DFT results

crystal  system  functional  remark  result
a-InGaZnO₄  O atom (bonded to 3 In and 1 Zn; 2.64 Å from the defect) at an O vacancy (charge 0; the missing O was bonded to 3 In and 1 Zn; nearest metals Zn at 1.6 Å, In at 2.0 Å, In at 2.3 Å, In at 2.5 Å and Zn at 3.0 Å)  r²SCAN  such values missed their lab check; a learned potential made the glass  ¹⁷O quadrupolar coupling constant C_Q 1.67 MHz; quadrupole asymmetry parameter η 0.60
amorphous In-Ga-Zn oxide (In:Ga:Zn = 2:2:1)  O atom (bonded to 2 In and 1 Ga; 3.86 Å from the defect) at interstitial H (charge -1; as a hydroxyl; nearest metals In at 2.6 Å, In at 2.6 Å, In at 2.8 Å, Zn at 3.1 Å and In at 3.2 Å)  LAK on r²SCAN geometries  such values missed their lab check; a learned potential made the glass; metals trap two of the electrons, and in HSE06 such forms are almost never as stable as charge +1; includes a lasting rearrangement of the glass; the sign means little, as η is near 1  ¹⁷O quadrupolar coupling constant C_Q -3.50 MHz
amorphous In-Ga-Zn oxide (In:Ga:Zn = 2:1:1)  O atom (bonded to 4 In at 2.17 to 2.26 Å), defect-free, quenched sample 3  LAK on r²SCAN geometries  such values missed their lab check; a learned potential made the glass  ¹⁷O quadrupolar coupling constant C_Q 2.35 MHz
amorphous InZnO_x (In/Zn = 1/3)  O atom (bonded to 4 Zn at 1.94 to 2.08 Å), defect-free, melt-quenched sample 1  r²SCAN with semicore states  such values missed their lab check; a learned potential made the glass; the sign means little, as η is near 1  ¹⁷O quadrupolar coupling constant C_Q 1.37 MHz